- reaction of Al(CH3CH(CH2)CH3)3Cl* with Rh(CO)2* to give Al(CH3CH(CH2)CH3)2Cl* and Rh(CH3CH(CH2)CH3)(CO)2* on the Al/Rh-terminated (110) surface of RhAl: r²SCAN+rVV10//rev-vdW-DF2 (remark: this method puts whole depositions too far uphill; an adsorbate has partly split) energy change of the surface reaction, each species adsorbed on its own -0.76 eV
- wurtzite GaN in P63mc, interstitial Pt, net spin 0 μB at charge +4 and 1 μB at charge +3: DD-r²SCAN (remark: one charge is never the lowest (negative U); such values missed their lab check) relaxation energy in charge state +4, from the equilibrium geometry of charge state +3 0.94 eV, Huang–Rhys S of the final charge state +4 after a vertical transition at the geometry of charge state +3 23, effective mode energy in charge state +4, one-dimensional +4/+3 configuration coordinate 37 meV, relaxation energy in charge state +3, from the equilibrium geometry of charge state +4 0.98 eV, Huang–Rhys S of the final charge state +3 after a vertical transition at the geometry of charge state +4 25, effective mode energy in charge state +3, one-dimensional +4/+3 configuration coordinate 35 meV
- platinum in Fm-3m, #225, one oxygen atom captured by a single vacancy, vacancies in thermal equilibrium, O2 partial pressure of 1 bar, neglecting compound formation: DFT-r2SCAN (remark: not checked against measurements; run without spin, though r2SCAN would give the crystal moments) common logarithm of the equilibrium O-to-host atom ratio in solid solution at 100 °C -18.4, common logarithm of the equilibrium O-to-host atom ratio in solid solution at 400 °C -11.9, common logarithm of the equilibrium O-to-host atom ratio in solid solution at 800 °C -8.8
- ruthenium in P6_3/mmc, #194, cleavage fracture on (10-11) planes, interlayer spacing 1.71 Å at the cleavage plane: r²SCAN+rVV10 on r²SCAN geometries (remark: not checked against measurements) work of cleavage into two relaxed (1×1) surfaces 7.14 J m⁻², unrelaxed work of separation (both surfaces combined) 7.40 J m⁻², peak cohesive stress in unrelaxed cleavage, approximated by the stress at r2SCAN's peak-stress opening 48.3 GPa
- the gas-phase ligand exchange NbF5 + SiH2Cl2 → NbHF4 + SiHCl2F: transition-state theory with Eckart tunneling on ωB97M-V//ωB97X-D3(BJ) (remark: not checked against measurements) log10 of the reaction efficiency k/k_coll at 100 °C in the high-pressure limit -14.4, log10 of the reaction efficiency k/k_coll at 200 °C in the high-pressure limit -12.5, log10 of the reaction efficiency k/k_coll at 300 °C in the high-pressure limit -11.3, log10 of the reaction efficiency k/k_coll at 400 °C in the high-pressure limit -10.4
- a free-standing (110) film of 6 cation layers cut from tetragonal (P42/nmc) HfO2, indexed on a 3.6 × 3.6 × 5.2 Å cell, 2×1 cell, bare, held to its symmetry: r²SCAN+rVV10 (remark: not checked against measurements; keeps its phase only while its symmetry is held; the k-mesh can miss a band edge) E_vac − E_CBM(bulk) averaged over both faces 3.14 eV
- ZrI + I⁺ + 2e⁻ channel in the electron ionization of gas-phase ZrI2: r²SCAN-D4//ωB97X-D3(BJ) (remark: not checked against measurements; includes a large, rough spin-orbit shift; a ground state's spin is unsure) thermodynamic threshold energy at 0 K 14.19 eV
- gas-phase abstraction Ru(EtCp)(dmpd) + H → Ru(CH3C(CH2)CHC(CH2)CH2)(EtCp) + H2, dmpd: 2,4-dimethylpentadienyl: ωB97M-V//ωB97X-D3(BJ) (remark: this method missed its lab check on transition metals' reaction enthalpies) ΔH_rxn at 298 K -34.7 kJ/mol, reaction Gibbs energy Δ_rG at 100 °C and 1 bar -44.0 kJ/mol, reaction Gibbs energy Δ_rG at 200 °C and 1 bar -46.1 kJ/mol, reaction Gibbs energy Δ_rG at 300 °C and 1 bar -48.2 kJ/mol, reaction Gibbs energy Δ_rG at 400 °C and 1 bar -50.2 kJ/mol
- SiF3CH3 on Ir(111): rev-vdW-DF2 (remark: this method missed its lab check) ΔE_ads (negative for stable adsorption) -0.29 eV, formation energy referenced to gas-phase CH4, SiH4, HF and H2 -4.16 eV
- amorphous In-Zn oxide (In:Zn = 1:5), O atom (bonded to 3 In and 1 Zn; 2.95 Å from the defect) at interstitial H (charge -1; as a hydroxyl; nearest metals Zn at 2.4 Å, Zn at 2.5 Å, Zn at 2.5 Å, Zn at 2.5 Å and Zn at 2.6 Å): LAK on r²SCAN geometries (remark: such values missed their lab check; a learned potential made the glass; it may ionize in a larger cell; metals trap two of the electrons, and in HSE06 such forms are almost never as stable as charge +1) ¹⁷O QCC (C_Q) 3.04 MHz
- Lu-doped layered hexagonal AlN (33.3% of cation sites, layers held flat), epitaxially strained to the (0001) plane of the wurtzite phase at +3% biaxial strain, single Al32Lu16N48 SQS: HSE06 on r²SCAN+rVV10 geometries (remark: not checked against measurements) valence-band maximum (VBM) position vs. that of the WZ film, with energies lined up at the anions 1.02 eV, E_CBM − E_CBM(wurtzite film), aligned at the anions -0.29 eV
- ScI3 on Al/Sc-terminated Al3Sc(111): detailed balance with unit sticking on rev-vdW-DF2 (remark: this method missed its lab check on binding energies) desorption rate constant at 200 °C, log10(k/s⁻¹) -19.7, desorption rate constant at 300 °C, log10(k/s⁻¹) -13.2, desorption rate constant at 400 °C, log10(k/s⁻¹) -8.7
- Ti substituting for Cu at the (112)[1-10] symmetric tilt grain boundary in θ-CuAl2, solute coverage 1.21 atoms/nm²: DFT-r2SCAN (remark: not checked against measurements; may include another fault beside the boundary; a lower structure may exist) energy of segregation from the same kind of site in bulk CuAl2 to the most stable site (negative if bound) -1.45 eV
- La2O3 in P-3m1, A-type structure, in tension along [10-10], other stresses relaxed: DFT-r2SCAN E_strain at tensile strain ε = 1% 0.4 meV per atom, E_strain at tensile strain ε = 2.5% 2.6 meV per atom, E_strain at tensile strain ε = 5% 9.6 meV per atom, E_strain at tensile strain ε = 7.5% 20.4 meV per atom, E_strain at tensile strain ε = 10% 34.5 meV per atom, E_strain at tensile strain ε = 12.5% 51.5 meV per atom
- Al–Gd co-doped polar o-phase ZrO2 (Pca2_1) with Al on 6.25% and Gd on 6.25% of cation sites, compensated by vacancies on 3.12% of O sites, fully relaxed Zr28Al2Gd2O62 supercell, one special quasi-random structure: DFT-HSE06 (remark: a more distorted form of the stress-free polar phase is lower) ⟨ε^S⟩, static relative permittivity 25.9, static dielectric tensor component ε_11 at fixed strain, with 1 along the long axis a 19.9, strain-clamped static dielectric constant ε_bb 28.0, ε_cc(0) at fixed strain, c being the polar axis 29.8
- amorphous InGaZnO4 with 6.9 OH per nm², reaction O-GaEt2* + H2O → O-GaEt(OH)* + C2H6 (co-reactant's ligand exchange; following O-H* + GaEt3 → O-GaEt2* + C2H6; the grafted Ga is bonded to two O of the surface), 1.16 nm² cell: RPBE//r²SCAN+rVV10 (remark: not checked against measurements; one patch of a glass that a learned potential made) ΔE_rxn from the separated reactants to the separated products -1.16 eV, overall reaction energy at the best site found, separated reactants to separated products -1.43 eV, ΔE_rxn from the separated reactants to the adsorbed products, prior to desorption -0.92 eV, desorption energy of the gaseous product -0.24 eV
- anti-aligned bilayer PtSe2 under interlayer sliding (initial stacking AbC AcB, final stacking AbC BaC), under +4% biaxial strain, stacking listed bottom to top, anions in uppercase: r²SCAN+rVV10 (remark: not checked against measurements) a (fixed at the monolayer value for the given strain) 3.835 Å, change in the electrostatic potential rise from the vacuum below to the vacuum above -165.2 mV, switchable out-of-plane polarization P_2D (half the absolute change in dipole per area) 0.731 pC/m, interlayer adhesion energy 21.37 meV/Å², sliding energy barrier 31.25 meV per unit cell, area-normalised energy barrier to interlayer sliding 2.454 meV/Å²
- a-InGaO (In:Ga = 3:1), Ga atom (neighbours O at 1.86, 1.92, 1.94, 1.98 and 2.04 Å; nearest metal In at 3.07 Å; 2.44 Å from the defect) at interstitial H (charge +1; as a hydroxyl; nearest metals Ga at 2.4 Å, In at 2.5 Å, Ga at 2.5 Å, In at 2.5 Å and In at 2.6 Å): LAK on r²SCAN geometries (remark: such values missed their lab check; a learned potential made the glass; the structure isn't a minimum in HSE06) ⁷¹Ga quadrupole coupling constant (C_Q) 20.1 MHz, quadrupolar asymmetry parameter η_Q 0.84
- a-InGaZnO (In:Ga:Zn = 2:2:1), Ga atom (bonded to 4 O; 2.58 Å from the defect) at interstitial H (charge -1; as a hydroxyl; nearest metals Ga at 2.6 Å, In at 2.6 Å, Ga at 2.6 Å, In at 2.7 Å and Ga at 3.1 Å): DFT-r2SCAN (remark: not checked against measurements; a learned potential made the glass; it may ionize in a larger cell; metals trap two of the electrons, and in HSE06 such forms are almost never as stable as charge +1; without the cell's charged background, about 0.2 eV higher per unit of positive charge; with the core hole its sign may differ) Ga 1s binding energy shift in the initial-state approximation, relative to the Ga mean in the pristine film 0.86 eV, Ga 1s binding energy shift in the initial-state approximation, relative to the same atom without the defect 0.62 eV
- amorphous SiO2 surface bearing 4.1 OH groups per nm², reaction [C4H7O2]* + Mo(CO)6 → [C4H7O2]Mo(CO)5* + CO at a full inhibitor layer of butanoic acid (bound by nPrCOOH + OH* → C4H7O2* + H2O; 3.4 per nm²), 1.45 nm² supercell, gas pressure 10 Pa: transition-state theory on r²SCAN+rVV10 (remark: not checked against measurements; an unconfirmed saddle; one patch of a glass that a learned potential made; the separated products may be too high; the slab has a lower form; with estimated vibrations) log10 of the net rate per site in s⁻¹ at 150 °C, ignoring competing reactions -5.7, log10 of the net rate per site in s⁻¹ at 250 °C, ignoring competing reactions -4.6, log10 of the net rate per site in s⁻¹ at 350 °C, ignoring competing reactions -3.8
- intermetallic RhBe in Pm-3m, #221, DFT-r2SCAN optimised crystal structure: DFT-HSE06 ballistic conductance per unit area across the (001) plane 1.19 ×10¹⁵ S/m², ballistic conductance per unit area across the (110) plane 1.20 ×10¹⁵ S/m², ballistic conductance per unit area across the (111) plane 1.21 ×10¹⁵ S/m²
- wz-AlN with In on 25% of all cation sites, ordered into alternate cation layers along c, stress-free conditions, Al36In12N48 computational cell, concerted polarization reversal of the whole cell via the layered hexagonal geometry: DFT-r2SCAN (remark: the same calculation in r2SCAN+rVV10 missed its lab check; real films switch at far lower fields) forward-switching intrinsic E_c, from the steepest gradient of the energy–polarization path 42.8 MV/cm, intrinsic coercive field from the maximum slope of the switching path, backward 42.6 MV/cm
- F-43m InAs with [Te_As] = 1.1×10²¹ cm⁻³ (6.25% of As sites), periodic doping, neutral charge state, lattice vectors held at pristine r2SCAN+rVV10 values, SOC off: HSE06 on r²SCAN geometries (remark: not checked against measurements) Fermi energy measured from the bottom of the conduction band for rigid filling of the undoped host bands with as many electrons 1.501 eV, rigid-band density of states at the Fermi level of the undoped host at the same electron concentration 5e+21 per eV per cm³
- tetragonal (P42/nmc) HfO2 with Eu on 12.5% of the cation sites and compensating vacancies on 3.12% of the O sites, stress-free, one quasi-random Hf28Eu4O62 cell: DFT-HSE06 (remark: not checked against measurements; the tetragonal cell is distorted, and is tetragonal only on average) orientationally averaged ε_∞ 4.35
- tetragonal P42/nmc phase of ZrO2 with Al (12.5% of cation sites) and Ge (6.25% of cation sites), charge-balanced by vacancies on 3.12% of the O sublattice, fully relaxed Zr26Al4Ge2O62 supercell, one special quasi-random structure: r²SCAN+rVV10 (remark: the tetragonal cell is distorted, and is tetragonal only on average) mass per unit volume 5.708 g/cm³, effective polar vibrational mode frequency 292 cm⁻¹
- gas-phase ion-pair formation e⁻ + CoMe(CO)4 → Co(CO)4⁺ + CH3⁻ + e⁻: B2GP-PLYP-D3(BJ)//ωB97X-D3(BJ) (remark: not checked against measurements; the double hybrid and the other functionals disagree; a ground state's spin is unsure) thermodynamic threshold energy at 0 K 10.57 eV
- monoclinic HfO2 of space group P21/c doped with La (6.25% of cation sites) and Si (3.12% of cation sites), compensated by vacancies on 1.56% of O sites, fully relaxed Hf29La2SiO63 supercell, one special quasi-random structure: r²SCAN+rVV10 ECN(O) 3.2, mean bond length around O 2.099 Å
- diamond-cubic Ge in Fd-3m, C on Ge's site next to interstitial F, in its lowest form at each charge: DFT-r2SCAN minimum principal component of the elastic dipole tensor, charge state +1, Fermi level at the valence band maximum (positive for expansion) -7.9 eV, intermediate principal value of the elastic dipole tensor (positive = expansive) for charge state +1, Fermi level at the VBM -7.5 eV, largest eigenvalue of the defect force-dipole tensor at charge +1, with the Fermi level at the valence band edge (positive when the defect expands the lattice) 3.0 eV
- gaseous Sc(SH)⁻, doublet, anion of: (sulfanyl)scandium: ωB97X-D3(BJ) r(Sc-S) 2.531 Å
- rutile polymorph of TiO2, (110) film strained 25% of the way to the lattice of RuO2, space group Cmmm, the ideal rutile cell's axes a ≤ b: PBEsol on r²SCAN+rVV10 geometries (remark: this method missed its lab check; its symmetry isn't settled) a-axis high-frequency permittivity ε_∞ 7.53, ε_∞ along b 7.53, high-frequency dielectric constant along c 8.87
- amorphous In2O3 (a-In2O3), In atom (bonded to 5 O and 1 H; to 6 O without the defect; 2.18 Å from the defect) at an O vacancy holding one H (charge +1; as H on metal; the missing O was bonded to 3 In; nearest metals In at 2.0 Å, In at 2.2 Å, In at 2.5 Å, In at 3.2 Å and In at 3.7 Å): LAK on r²SCAN geometries (remark: such values missed their lab check, which had only other elements; a learned potential made the glass) ¹¹⁵In C_Q -175 MHz
- aqueous conversion of [MoF3(OH)2(H2O)]⁻ (distorted octahedral, triplet) to [MoOF3(H2O)2]⁻ (octahedral, singlet), balanced with H2O(l): LC-ωPBE-D3(BJ)/SMD//B3LYP-D4 with no outer waters (remark: not checked against measurements) Gibbs energy change under standard-state conditions at 25 °C 64.0 kJ/mol